DFT results

stack of MoS2, MoS2 and WS2 (bottom to top) in AbA CaC BcB stacking, sites labeled bottom to top, uppercase for anions and lowercase for cations, strained to the same lattice parameter by HSE06 on r2SCAN+rVV10 geometries (remark: not checked against measurements) -> CBM weight on layer 2 from the bottom 100 %, CBM weight on layer 3 from the bottom 0.00 %